Within r2SCAN ΔSCF on r2SCAN+rVV10 geometries, a surface O atom (bonded to H and 3 La, and to Zr of the adsorbate; donating an H bond to N; 0.1 Å below the adsorbate-free surface's top heavy atom) beside the adsorbed product of the step O-H* + Zr(NMe2)4 → O-Zr(NMe2)3* + HNMe2 on hydroxyl-terminated hexagonal La2O3(0001) with a surface OH density of 10.0 nm⁻² (coverage = 0.83/nm2) (remark: its lab check passed, but had no case like this; one of several forms of this termination; the surface is metastable, as it has a lower form; the substrate's O line converged slowly; the product may have lower forms) is found to have an initial-state term of ΔE_B(O 1s) relative to the substrate line of 0.98 eV. Within r2SCAN ΔSCF on r2SCAN+rVV10 geometries, an O atom (in C4H10AlO3; bonded to 2 O) of the adsorbed product of the step O-AlEt2* + O3 → O-AlEt(CH2CH2-OOOH)* (earlier: AlEt3 monomer binds at O-H and loses Et as C2H6) on α-Al2O3 (0001) (hydroxylated, bridging OH: 15.3 nm⁻²) (coverage = 0.73/nm2) (remark: not checked against measurements; the product may have lower forms) is found to have an initial-state part of the O 1s shift (relative to O bonded to 2 O in gaseous O3) of -5.56 eV.